Q: What does harmonic transition-state theory on r2SCAN+rVV10//rev-vdW-DF2 give for the reaction Al(hfac)(CH3)* → Al(hfac)* + CH3* on Rh(111) (hfac: hexafluoroacetylacetonate) (remark: the same calculation in rev-vdW-DF2 missed its lab check on barriers; the slab's lower magnetic state isn't used)?
A: The log10 of the forward rate constant in s⁻¹ (200 °C) is 4.9, the log10 of the forward rate constant in s⁻¹ (300 °C) is 6.2, the log10 of the forward rate constant in s⁻¹ (400 °C) is 7.0 and the log10 of the backward rate constant in s⁻¹ (300 °C, per site at unit coverages) is 10.3.

Task: estimate the B3LYP-D4/C-PCM result for the first intermediate in the aqueous cleavage of the Si-O bond of Si(OH)2F-OSiH3 (a cluster model of SiO2) by H3PO4 with H3O⁺ (3 further explicit waters, etchant at 1 mol/L, its parts already together, associative path; at this point: adduct).
Answer: Si-O distance (bond to the leaving group) 1.649 Å